| Crystal | Symmetry | Theory | Calculated lowest direct bandgap [eV] | measured |
|---|---|---|---|---|
| β-beryllia | - | WC | 7.149 | BeO (P63mc): band gap 10.59 eV (ground-state structure, not zinc-blende; at Γ) |
| Cd2MgS3 | Imm2, No. 44 | r²SCAN | 2.239 | - |